Calculated properties

Within LDA, W3VS4Se4 (P-6m2) (remark: doubtful) is found to have a formation energy from the elements of -0.83 eV atom⁻¹.
Within GGA-PBE, Fe3Co2Ni (P-3m1) is found to have a formation energy from the elements of -0.01 eV atom⁻¹.
cotunnite-type lead difluoride was studied in PET-MAD-S 1.6 (machine-learned potential), where its formation energy from the elements equals -2.59 eV atom⁻¹. Experiment gives PbF2 (Pnma) a formation enthalpy of -664 kJ/mol (orthorhombic).
Within GGA-PBE, La3TiAl2O9 (P-3m1) is found to have a formation energy from the elements of -3.24 eV atom⁻¹.
Within RPBE, a 2D form of Bi2GaSbS6 (remark: doubtful: it includes the strain energy of another functional's geometry) is found to have a formation energy from the elements of -0.25 eV atom⁻¹.
Within LDA, ordered Sn0.5Ge0.5Se2 (C2/m) (remark: doubtful: it includes the strain energy of another functional's geometry) is found to have a formation energy from the elements of -0.23 eV atom⁻¹.
A 2D form of TiPtSTe3 (Pm) (thickness 1 layer) was studied in PET-MAD-S 1.6 (machine-learned potential) (remark: doubtful: it includes the strain energy of another functional's geometry), where its formation energy from the elements equals -0.71 eV atom⁻¹.
Within r²SCAN, AlIn2GaP3As (P1) is found to have a formation energy from the elements of -0.47 eV atom⁻¹.
Within LDA, NiPtSi (P-62m) (remark: doubtful: it includes the strain energy of another functional's geometry) is found to have a formation energy from the elements of -0.59 eV atom⁻¹.
Within r2SCAN+rVV10, LiBiCl2Br2 (Cmmm) is found to have a formation energy from the elements of -1.40 eV atom⁻¹.
Within r2SCAN+rVV10, TaW2ZrSe6S2 (Pm) (remark: doubtful: it includes the strain energy of another functional's geometry) is found to have a formation energy from the elements of -0.88 eV atom⁻¹.
A 2D form of tetradymite-type Bi2Se2Te (thickness 1 layer) was studied in MACE-MPA-0+D3(BJ) (machine-learned potential), where its formation energy from the elements equals -0.28 eV atom⁻¹.
Ga4Al2PN5 (C2) was studied in GGA-PBEsol, where its formation energy from the elements equals -0.64 eV atom⁻¹.
FeRu (P4/mmm) was studied in GGA-PBE (remark: doubtful: it includes the strain energy of another functional's geometry), where its formation energy from the elements equals 0.24 eV atom⁻¹.
titania (P6222) was studied in vdW-DF-cx, where its formation energy from the elements equals -3.21 eV atom⁻¹. In experiments on TiO2 (phase not stated), the formation enthalpy is -944.7 kJ/mol, or -3.264 eV/atom (298 K).
Within GGA-PBE, SnCSi4 (P1) (remark: doubtful: it includes the strain energy of another functional's geometry) is found to have a formation energy from the elements of 0.24 eV atom⁻¹.
YSc2Al2GaN6 (C2) was studied in GGA-PBE, where its formation energy from the elements equals -1.15 eV atom⁻¹.
r-BN (R3m) was studied in rev-vdW-DF2, where its formation energy from the elements equals -1.35 eV atom⁻¹. Measurements on it find a formation enthalpy of -247.6 kJ/mol (r-BN (rhombohedral), 298 K, derived from measured w-BN to r-BN transformation enthalpy, transformation enthalpy calorimetry).
InGa2Se3 (Cm) was studied in PET-OMat-S+D3(BJ) (machine-learned potential), where its formation energy from the elements equals -0.52 eV atom⁻¹.
GaAl3N3P (P3m1) was studied in MACE-MPA-0 (machine-learned potential), where its formation energy from the elements equals -0.97 eV atom⁻¹.
Th2Al (I4/mcm) was studied in r2SCAN+SOC (remark: doubtful: it includes the strain energy of another functional's geometry), where its formation energy from the elements equals -0.28 eV atom⁻¹.
Within LDA, ordered ZnS0.6Se0.4 (R3m) is found to have a formation energy from the elements of -0.79 eV atom⁻¹.
Ni2GeSi (P21/m) was studied in LDA, where its formation energy from the elements equals -0.42 eV atom⁻¹.
Within PW91, ordered Hg0.5Zn0.5SeO4 (Pm) is found to have a formation energy from the elements of -0.64 eV atom⁻¹.